{"formula": "danburite (CaSi₂B₂O₈)", "xc": "GGA-PBEsol", "formation energy [eV atom⁻¹]": -2.8}
{"formula": "wurtzite ZnO", "sg": "P63mc", "xc": "LDA", "lattice parameter a [Å]": 3.187, "c-axis length [Å]": 5.152, "experiment": "a = 3.249, c = 5.206 Å"}
{"formula": "cubic Laves phase ScCo₂", "xc": "optB88-vdW", "lattice parameter a [Å]": 6.851, "experiment": "a = 6.928 Å (MgCu2 type)"}
{"formula": "hexagonal lutetium manganite", "sg": "P6₃cm, No. 185", "xc": "LDA", "elastic tensor component C33 [GPa]": 393, "elastic tensor component C44 [GPa]": 99.7, "elastic tensor component C66 [GPa]": 60.6}